Computed values

| Formula | Symmetry | Method | Mean distance from the Cu site to its first shell of neighbours [Å] |
|---|---|---|---|
| Bi2InCu2 | P21/m | PBEsol | 2.823 |
| Cu7Ti2 | C2/m | PBEsol | 2.557 |